DFT results

At the r²SCAN+rVV10 level, a Pca2_1 HfO$_2$ (001) slab in vacuum (8 cation layers) (bulk P ∥ c, clean slab, +/− faces set by P as cut) (remark: not checked against measurements; the film left that phase as it relaxed, and what it became depends on the search) shows a mean cation Bader charge in cation layer 7 (counted from the polarization's positive face) of 2.65 e and a mean cation Bader charge in cation layer 8 (counted from the polarization's positive face) of 2.58 e.